First-principles data

rev-vdW-DF2 gives CH3Br(ads) → CH3(ads) + Br(ads) on Si-terminated tetragonal WSi2(112) a C-Br bond length in the transition state (breaking bond) of 2.38 Å, an abs(ν_imag) at the TS, rigid slab of 319 1/cm, a q_ads(TS), net Bader charge of -0.22 e and a ZPE correction to the forward barrier of -0.05 eV.
rev-vdW-DF2 predicts that the surface reaction CH3Br_ads → CH3_ads + Br_ads on Al3Sc(111), Al/Sc termination has a C-Br bond length in the transition state (breaking bond) of 2.65 Å, an abs(ν_imag) at the TS, rigid slab of 167 1/cm, a q_ads(TS), net Bader charge of -0.61 e and a ZPE correction to the forward barrier of -0.12 eV.